First-principles data

| crystal | symmetry | system | theory | remark | result |
|---|---|---|---|---|---|
| Ge₂N₂O(110) | Imm2 | 5.9 Å film | HSE06@PBE | - | calculated direct band gap 2.966 eV |
| strontium disilicide (SrSi₂) | P4₃32 | (001) face, 8.2 Å film | SCAN | - | workfunction 3.6 eV |
| Ti₂Zr(101̄0) | P6/mmm | 4.0 Å film | PET-OMat-S (machine-learned potential) | - | surface energy per unit area 1.9 J/m^2 |
| ordered W₀.₅Mo₀.₅O₃ | Pm | two-dimensional (2D) nanosheet, 1 layer | r²SCAN | doubtful | conduction band minimum below the vacuum level 7.1 eV |
| CdSr | Pm3̄m | substitutional In impurity at the Cd site (In_Cd), 25% In | PBE+D3(BJ) | - | density of electronic states g(E) within roughly 0.4 eV on either side of the Fermi level 0.656 states/eV per atom |
| ThSiO4 | I41/amd | (110) surface, 5.0 Å film | HSEsol | - | IP 7.9 eV |
| ordered ZnS₀.₅Se₀.₅(010) | Pmc2₁ | 6.8 Å film | GGA-PBE | - | conduction band minimum below the vacuum level 3.8 eV |
| ordered Ga₀.₇₅Al₀.₂₅N | Pm | neutral N monovacancy (V_N) (site 1 of 4), 32-atom cell, from the pure elements | GGA-PBEsol | - | ΔEf 4.9 eV |